Calculated properties

crystal & space group & system & functional & result \\
\hline
GdNiSb(100) surface & F-43m & - & learned potential, on a structure that it relaxed and DFT didn't & adsorption energy of H by a learned potential, which relaxed the structure -0.27 eV; adsorption energy of N by a learned potential, which relaxed the structure 0.54 eV; adsorption energy of H less that of N by a learned potential, which relaxed the structure -0.81 eV \\
hexagonal Pd$_{2}$Ge(11-21) surface & - & - & PET-MAD, on a structure that it relaxed and DFT didn't & adsorption energy of H by a learned potential, which relaxed the structure -0.37 eV; adsorption energy of S by a learned potential, which relaxed the structure -0.92 eV; adsorption energy of H less that of S by a learned potential, which relaxed the structure 0.54 eV \\
Co$_{2}$NiGa$_{3}$(11-20) surface & P-3m1 & - & learned potential, on a structure that it relaxed and DFT didn't & adsorption energy of H by a learned potential, which relaxed the structure -0.29 eV; adsorption energy of CH3 by a learned potential, which relaxed the structure 0.90 eV; adsorption energy of H less that of CH3 by a learned potential, which relaxed the structure -1.19 eV \\
MnP-type nickel germanide(011) surface & - & - & learned potential, on a structure that it relaxed and DFT didn't & adsorption energy of H by a learned potential, which relaxed the structure -0.22 eV; adsorption energy of CO by a learned potential, which relaxed the structure -0.78 eV; adsorption energy of H less that of CO by a learned potential, which relaxed the structure 0.56 eV \\
LaNiGa$_{2}$(131) surface & Cmcm & - & learned potential, on a structure that it relaxed and DFT didn't & adsorption energy of H by a learned potential, which relaxed the structure -0.55 eV; adsorption energy of N by a learned potential, which relaxed the structure -0.89 eV; adsorption energy of H less that of N by a learned potential, which relaxed the structure 0.34 eV \\
NiRhAs(111) surface & P4/nmm & - & learned potential, on a structure that it relaxed and DFT didn't & adsorption energy of H by a learned potential, which relaxed the structure -0.68 eV; adsorption energy of CH3 by a learned potential, which relaxed the structure 0.52 eV; adsorption energy of H less that of CH3 by a learned potential, which relaxed the structure -1.20 eV \\
ErGe2Ni2(103) surface & I4/mmm, tetragonal & - & learned potential, on a structure that it relaxed and DFT didn't & adsorption energy of H by a learned potential, which relaxed the structure -0.03 eV; adsorption energy of CH3 by a learned potential, which relaxed the structure 0.56 eV; adsorption energy of H less that of CH3 by a learned potential, which relaxed the structure -0.59 eV \\
ZrNiCuAs$_{2}$(0001) surface & P3m1 & - & learned potential, on a structure that it relaxed and DFT didn't & adsorption energy of H by a learned potential, which relaxed the structure -0.04 eV; adsorption energy of CH3 by a learned potential, which relaxed the structure 0.32 eV; adsorption energy of H less that of CH3 by a learned potential, which relaxed the structure -0.36 eV \\
NdMgNi$_{4}$(111) surface & F-43m & - & learned potential, on a structure that it relaxed and DFT didn't & adsorption energy of H by a learned potential, which relaxed the structure -0.91 eV; adsorption energy of N by a learned potential, which relaxed the structure -0.58 eV; adsorption energy of H less that of N by a learned potential, which relaxed the structure -0.32 eV \\
ZrAuGa & P-6m2 & (0001) surface & PET-MAD, on a structure that it relaxed and DFT didn't & adsorption energy of H by a learned potential, which relaxed the structure -0.39 eV \\
Y$_{3}$Cu$_{4}$Sn$_{4}$(121) surface & Immm & - & PET-MAD, on a structure that it relaxed and DFT didn't & adsorption energy of H by a learned potential, which relaxed the structure -0.52 eV \\
TiNiGe & Pnma & (210) surface & learned potential, on a structure that it relaxed and DFT didn't & adsorption energy of H by a learned potential, which relaxed the structure -0.88 eV; adsorption energy of CO by a learned potential, which relaxed the structure -1.62 eV; adsorption energy of H less that of CO by a learned potential, which relaxed the structure 0.74 eV \\